First-principles data

With r2SCAN, we obtain for ordered SnAs₀.₅P₀.₅ (space group R3̄m, no. 166) a bulk modulus B of 77 GPa.

With r²SCAN+rVV10, we obtain for C₆H₁₅NO₂ (space group P1̄, no. 2) a bulk modulus B of 12 GPa.

Calculations on cobalt(II) sulfide (CoS) (space group P6₃/m, no. 176) with r2SCAN yield a bulk modulus B of 26 GPa.

With r2SCAN, we obtain for Ba₄Ga₂Al₃ (space group C2/m, no. 12) a bulk modulus B of 23 GPa.